Computed values

| Crystal | Symmetry | System | Functional | Remark | Result |
|---|---|---|---|---|---|
| Sc2Rh4ZnPb | R-3m, #166 | - | DFT-PBEsol | - | average DOS within approximately ±0.2 eV of the Fermi level 0.231 states/eV per atom; shear modulus (VRH average) 72.71 GPa; polycrystalline Young's modulus (Hill) 190.7 GPa; C11 276.3 GPa; C12 120.9 GPa; C13 111.3 GPa |
| RuNi6Cu | P4/mmm, #123 | - | DFT-r2SCAN | - | average DOS within approximately ±0.2 eV of the Fermi level 0.855 states/eV per atom; spin polarization near E_F -51.05 %; shear modulus (VRH average) 91.75 GPa; polycrystalline Young's modulus (Hill) 240.4 GPa; C11 284.6 GPa; C12 159.5 GPa |
| NbIrAgAl | P42/mmc, #131 | lattice fixed to that of NbIrCuAl | DFT (LDA) | - | average DOS within approximately ±0.2 eV of the Fermi level 0.551 states/eV per atom |
| Hf3S4SeTe | P3m1, #156 | +0.8% equibiaxial strain in (0001) | N12 | - | average DOS within approximately ±0.2 eV of the Fermi level 0.214 states/eV per atom |
| Ni5Sn | C2/m, #12 | - | OFR2 | - | average DOS within approximately ±0.2 eV of the Fermi level 1.244 states/eV per atom |
| MgPd5Al4 | P4/mmm, #123 | -3% biaxial (100) strain at constant perpendicular cell length | DFT (LDA) | - | average DOS within approximately ±0.2 eV of the Fermi level 0.323 states/eV per atom |
| RuCu3Al6 | P3m1, #156 | - | DFT-r2SCAN | - | average DOS within approximately ±0.2 eV of the Fermi level 0.194 states/eV per atom |
| PdNiSn | P4/nmm, #129 | - | DFT (LDA) | - | average DOS within approximately ±0.2 eV of the Fermi level 0.248 states/eV per atom |
| Hf3Zr3VBi2 | P-62m, #189 | - | DFT-r2SCAN | - | average DOS within approximately ±0.2 eV of the Fermi level 0.792 states/eV per atom |
| GaAlNAs | P3m1, #156 | - | OFR2 | - | average DOS within approximately ±0.2 eV of the Fermi level 0.126 states/eV per atom |
| SiPd2 | I4/mmm, #139 | applied [100]–[001] shear of +1.12% | SCAN | - | average DOS within approximately ±0.2 eV of the Fermi level 0.334 states/eV per atom |
| Fe2InSi | P4/mmm, #123 | - | vdW-DF2 | - | average DOS within approximately ±0.2 eV of the Fermi level 0.937 states/eV per atom; average Fermi velocity 2.555 10⁵ m/s; spin polarization near E_F -51.30 %; maximum spin magnetic moment on a single atom 0.796 μB |
| Hf5Ni3 | P4/mmm | - | rev-vdW-DF2 | - | average DOS within approximately ±0.2 eV of the Fermi level 0.904 states/eV per atom |
| Ru5Mn3 | I4/mmm, #139 | - | MS-B86bl | not the ground state | average DOS within approximately ±0.2 eV of the Fermi level 0.982 states/eV per atom; spin polarization near E_F -5.13 %; maximum spin magnetic moment on a single atom 2.718 μB |
| Mn2Fe2Pd3 | Imm2, #44 | applied [100]–[010] shear of +4.5% | DFT-r2SCAN | doubtful: it relaxed to a cell whose proportions differ from the given one's by over 8% | average DOS within approximately ±0.2 eV of the Fermi level 0.490 states/eV per atom; spin polarization near E_F -41.53 %; maximum spin magnetic moment on a single atom 3.969 μB; E_strained − E_unstrained 8.908 meV/atom; shear stress component 4.439 GPa |
| WNi3 | P63/mmc | +2.4% biaxial strain in the (11-20) plane | v2-sregTM | - | average DOS within approximately ±0.2 eV of the Fermi level 0.912 states/eV per atom |